Simulation summary

Q: What does r²SCAN+rVV10 give for trigonal boron bismuthide (P-3m1, trigonal)?
A: The volume per atom is 21.9 Å³ per atom.